Relaxed structures from a DFT study of an ordered alloy with Sb on 1 of 16 Cu sites in Cu (Fm-3m); neutral Cu15Sb cell of symmetry Im-3m, in tension along [110]

They can include metastable forms, forms that only their symmetry keeps from distorting, and reference structures, such as a clean host or a free molecule. Many lattices were held, and may come from another functional.

The crystal with its guest (Cu15Sb), relaxed in r2SCAN with the lattice free:
{"group": "Im-3m", "cell": {"a": 7.293}, "sites": [["Cu", "6b", 0, 0, 0.5], ["Cu", "24h", 0, 0.2569, 0.2569], ["Sb", "2a", 0, 0, 0]]}

The crystal with its guest (Cu15Sb), relaxed in r2SCAN with its tensile strain held at 1% and its other strains free:
{"group": "Fmmm", "cell": {"a": 7.228, "b": 10.332, "c": 10.418}, "sites": [["Cu", "4b", 0, 0, 0.5], ["Cu", "8c", 0, 0.25, 0.25], ["Cu", "8h", 0, 0.2435, 0.5], ["Cu", "8i", 0, 0, 0.2563], ["Cu", "32p", 0.2428, 0.1284, 0.3712], ["Sb", "4a", 0, 0, 0]]}

The crystal with its guest (Cu15Sb), relaxed in r2SCAN with its tensile strain held at 2.5% and its other strains free:
{"group": "Fmmm", "cell": {"a": 7.123, "b": 10.362, "c": 10.572}, "sites": [["Cu", "4b", 0, 0, 0.5], ["Cu", "8c", 0, 0.25, 0.25], ["Cu", "8h", 0, 0.2441, 0.5], ["Cu", "8i", 0, 0, 0.2553], ["Cu", "32p", 0.2422, 0.1284, 0.3708], ["Sb", "4a", 0, 0, 0]]}

The crystal with its guest (Cu15Sb), relaxed in r2SCAN with its tensile strain held at 5% and its other strains free:
{"group": "Fmmm", "cell": {"a": 6.944, "b": 10.421, "c": 10.83}, "sites": [["Cu", "4b", 0, 0, 0.5], ["Cu", "8c", 0, 0.25, 0.25], ["Cu", "8h", 0, 0.2453, 0.5], ["Cu", "8i", 0, 0, 0.2532], ["Cu", "32p", 0.241, 0.1283, 0.3702], ["Sb", "4a", 0, 0, 0]]}

The crystal with its guest (Cu15Sb), relaxed in r2SCAN with its tensile strain held at 10% and its other strains free:
{"group": "Fmmm", "cell": {"a": 6.501, "b": 10.633, "c": 11.346}, "sites": [["Cu", "4b", 0, 0, 0.5], ["Cu", "8c", 0, 0.25, 0.25], ["Cu", "8h", 0, 0.2482, 0.5], ["Cu", "8i", 0, 0, 0.2485], ["Cu", "32p", 0.2374, 0.1283, 0.3696], ["Sb", "4a", 0, 0, 0]]}

The crystal with its guest (Cu15Sb), relaxed in r2SCAN with its tensile strain held at 6.25% and its other strains free:
{"group": "Fmmm", "cell": {"a": 6.851, "b": 10.455, "c": 10.959}, "sites": [["Cu", "4b", 0, 0, 0.5], ["Cu", "8c", 0, 0.25, 0.25], ["Cu", "8h", 0, 0.2459, 0.5], ["Cu", "8i", 0, 0, 0.252], ["Cu", "32p", 0.2402, 0.1283, 0.37], ["Sb", "4a", 0, 0, 0]]}

The crystal with its guest (Cu15Sb), relaxed in r2SCAN with its tensile strain held at 8.75% and its other strains free:
{"group": "Fmmm", "cell": {"a": 6.635, "b": 10.548, "c": 11.217}, "sites": [["Cu", "4b", 0, 0, 0.5], ["Cu", "8c", 0, 0.25, 0.25], ["Cu", "8h", 0, 0.2473, 0.5], ["Cu", "8i", 0, 0, 0.2496], ["Cu", "32p", 0.2384, 0.1282, 0.3697], ["Sb", "4a", 0, 0, 0]]}

The crystal with its guest (Cu15Sb), relaxed in r2SCAN with its tensile strain held at 8.12% and its other strains free:
{"group": "Fmmm", "cell": {"a": 6.699, "b": 10.516, "c": 11.152}, "sites": [["Cu", "4b", 0, 0, 0.5], ["Cu", "8c", 0, 0.25, 0.25], ["Cu", "8h", 0, 0.2469, 0.5], ["Cu", "8i", 0, 0, 0.2501], ["Cu", "32p", 0.2388, 0.1282, 0.3697], ["Sb", "4a", 0, 0, 0]]}

The crystal with its guest (Cu15Sb), relaxed in r2SCAN with its tensile strain held at 7.5% and its other strains free:
{"group": "Fmmm", "cell": {"a": 6.751, "b": 10.493, "c": 11.088}, "sites": [["Cu", "4b", 0, 0, 0.5], ["Cu", "8c", 0, 0.25, 0.25], ["Cu", "8h", 0, 0.2465, 0.5], ["Cu", "8i", 0, 0, 0.2507], ["Cu", "32p", 0.2393, 0.1282, 0.3698], ["Sb", "4a", 0, 0, 0]]}

The crystal with its guest (Cu15Sb), relaxed in PBEsol with the lattice free:
{"group": "Im-3m", "cell": {"a": 7.266}, "sites": [["Cu", "6b", 0, 0, 0.5], ["Cu", "24h", 0, 0.2565, 0.2565], ["Sb", "2a", 0, 0, 0]]}

The crystal with its guest (Cu15Sb), relaxed in PBEsol with its tensile strain held at 1% and its other strains free:
{"group": "Fmmm", "cell": {"a": 7.203, "b": 10.29, "c": 10.378}, "sites": [["Cu", "4b", 0, 0, 0.5], ["Cu", "8c", 0, 0.25, 0.25], ["Cu", "8h", 0, 0.2438, 0.5], ["Cu", "8i", 0, 0, 0.256], ["Cu", "32p", 0.2432, 0.1283, 0.3714], ["Sb", "4a", 0, 0, 0]]}

The crystal with its guest (Cu15Sb), relaxed in PBEsol with its tensile strain held at 2.5% and its other strains free:
{"group": "Fmmm", "cell": {"a": 7.105, "b": 10.316, "c": 10.532}, "sites": [["Cu", "4b", 0, 0, 0.5], ["Cu", "8c", 0, 0.25, 0.25], ["Cu", "8h", 0, 0.2443, 0.5], ["Cu", "8i", 0, 0, 0.2552], ["Cu", "32p", 0.2427, 0.1282, 0.371], ["Sb", "4a", 0, 0, 0]]}

The crystal with its guest (Cu15Sb), relaxed in PBEsol with its tensile strain held at 5% and its other strains free:
{"group": "Fmmm", "cell": {"a": 6.928, "b": 10.368, "c": 10.789}, "sites": [["Cu", "4b", 0, 0, 0.5], ["Cu", "8c", 0, 0.25, 0.25], ["Cu", "8h", 0, 0.2453, 0.5], ["Cu", "8i", 0, 0, 0.2532], ["Cu", "32p", 0.2417, 0.1282, 0.3704], ["Sb", "4a", 0, 0, 0]]}

The crystal with its guest (Cu15Sb), relaxed in PBEsol with its tensile strain held at 6.25% and its other strains free:
{"group": "Fmmm", "cell": {"a": 6.835, "b": 10.401, "c": 10.918}, "sites": [["Cu", "4b", 0, 0, 0.5], ["Cu", "8c", 0, 0.25, 0.25], ["Cu", "8h", 0, 0.2459, 0.5], ["Cu", "8i", 0, 0, 0.2521], ["Cu", "32p", 0.241, 0.1281, 0.3702], ["Sb", "4a", 0, 0, 0]]}

The crystal with its guest (Cu15Sb), relaxed in PBEsol with its tensile strain held at 10% and its other strains free:
{"group": "Fmmm", "cell": {"a": 6.506, "b": 10.558, "c": 11.303}, "sites": [["Cu", "4b", 0, 0, 0.5], ["Cu", "8c", 0, 0.25, 0.25], ["Cu", "8h", 0, 0.2479, 0.5], ["Cu", "8i", 0, 0, 0.2488], ["Cu", "32p", 0.2385, 0.1282, 0.3698], ["Sb", "4a", 0, 0, 0]]}

The crystal with its guest (Cu15Sb), relaxed in PBEsol with its tensile strain held at 8.75% and its other strains free:
{"group": "Fmmm", "cell": {"a": 6.633, "b": 10.481, "c": 11.175}, "sites": [["Cu", "4b", 0, 0, 0.5], ["Cu", "8c", 0, 0.25, 0.25], ["Cu", "8h", 0, 0.247, 0.5], ["Cu", "8i", 0, 0, 0.2498], ["Cu", "32p", 0.2394, 0.1281, 0.3698], ["Sb", "4a", 0, 0, 0]]}

The crystal with its guest (Cu15Sb), relaxed in PBEsol with its tensile strain held at 7.5% and its other strains free:
{"group": "Fmmm", "cell": {"a": 6.738, "b": 10.437, "c": 11.046}, "sites": [["Cu", "4b", 0, 0, 0.5], ["Cu", "8c", 0, 0.25, 0.25], ["Cu", "8h", 0, 0.2465, 0.5], ["Cu", "8i", 0, 0, 0.2509], ["Cu", "32p", 0.2402, 0.1281, 0.37], ["Sb", "4a", 0, 0, 0]]}

The crystal with its guest (Cu15Sb), relaxed in RPBE with the lattice free:
{"group": "Im-3m", "cell": {"a": 7.489}, "sites": [["Cu", "6b", 0, 0, 0.5], ["Cu", "24h", 0, 0.2567, 0.2567], ["Sb", "2a", 0, 0, 0]]}

The crystal with its guest (Cu15Sb), relaxed in RPBE with its tensile strain held at 1% and its other strains free:
{"group": "Fmmm", "cell": {"a": 7.428, "b": 10.604, "c": 10.698}, "sites": [["Cu", "4b", 0, 0, 0.5], ["Cu", "8c", 0, 0.25, 0.25], ["Cu", "8h", 0, 0.2436, 0.5], ["Cu", "8i", 0, 0, 0.2563], ["Cu", "32p", 0.2431, 0.1283, 0.3714], ["Sb", "4a", 0, 0, 0]]}

The crystal with its guest (Cu15Sb), relaxed in RPBE with its tensile strain held at 2.5% and its other strains free:
{"group": "Fmmm", "cell": {"a": 7.331, "b": 10.628, "c": 10.856}, "sites": [["Cu", "4b", 0, 0, 0.5], ["Cu", "8c", 0, 0.25, 0.25], ["Cu", "8h", 0, 0.2441, 0.5], ["Cu", "8i", 0, 0, 0.2554], ["Cu", "32p", 0.2427, 0.1283, 0.3709], ["Sb", "4a", 0, 0, 0]]}

The crystal with its guest (Cu15Sb), relaxed in RPBE with its tensile strain held at 5% and its other strains free:
{"group": "Fmmm", "cell": {"a": 7.156, "b": 10.675, "c": 11.121}, "sites": [["Cu", "4b", 0, 0, 0.5], ["Cu", "8c", 0, 0.25, 0.25], ["Cu", "8h", 0, 0.245, 0.5], ["Cu", "8i", 0, 0, 0.2537], ["Cu", "32p", 0.2418, 0.1282, 0.3703], ["Sb", "4a", 0, 0, 0]]}

The crystal with its guest (Cu15Sb), relaxed in RPBE with its tensile strain held at 10% and its other strains free:
{"group": "Fmmm", "cell": {"a": 6.737, "b": 10.845, "c": 11.651}, "sites": [["Cu", "4b", 0, 0, 0.5], ["Cu", "8c", 0, 0.25, 0.25], ["Cu", "8h", 0, 0.2474, 0.5], ["Cu", "8i", 0, 0, 0.2493], ["Cu", "32p", 0.2386, 0.1281, 0.3696], ["Sb", "4a", 0, 0, 0]]}

The crystal with its guest (Cu15Sb), relaxed in RPBE with its tensile strain held at 6.25% and its other strains free:
{"group": "Fmmm", "cell": {"a": 7.064, "b": 10.705, "c": 11.254}, "sites": [["Cu", "4b", 0, 0, 0.5], ["Cu", "8c", 0, 0.25, 0.25], ["Cu", "8h", 0, 0.2456, 0.5], ["Cu", "8i", 0, 0, 0.2526], ["Cu", "32p", 0.2411, 0.1281, 0.37], ["Sb", "4a", 0, 0, 0]]}

The crystal with its guest (Cu15Sb), relaxed in RPBE with its tensile strain held at 5.63% and its other strains free:
{"group": "Fmmm", "cell": {"a": 7.109, "b": 10.689, "c": 11.188}, "sites": [["Cu", "4b", 0, 0, 0.5], ["Cu", "8c", 0, 0.25, 0.25], ["Cu", "8h", 0, 0.2453, 0.5], ["Cu", "8i", 0, 0, 0.2531], ["Cu", "32p", 0.2414, 0.1282, 0.3701], ["Sb", "4a", 0, 0, 0]]}

The crystal with its guest (Cu15Sb), relaxed in RPBE with its tensile strain held at 8.75% and its other strains free:
{"group": "Fmmm", "cell": {"a": 6.863, "b": 10.78, "c": 11.518}, "sites": [["Cu", "4b", 0, 0, 0.5], ["Cu", "8c", 0, 0.25, 0.25], ["Cu", "8h", 0, 0.2467, 0.5], ["Cu", "8i", 0, 0, 0.2503], ["Cu", "32p", 0.2395, 0.128, 0.3697], ["Sb", "4a", 0, 0, 0]]}

The crystal with its guest (Cu15Sb), relaxed in RPBE with its tensile strain held at 7.5% and its other strains free:
{"group": "Fmmm", "cell": {"a": 6.967, "b": 10.735, "c": 11.386}, "sites": [["Cu", "4b", 0, 0, 0.5], ["Cu", "8c", 0, 0.25, 0.25], ["Cu", "8h", 0, 0.2461, 0.5], ["Cu", "8i", 0, 0, 0.2514], ["Cu", "32p", 0.2403, 0.1281, 0.3698], ["Sb", "4a", 0, 0, 0]]}
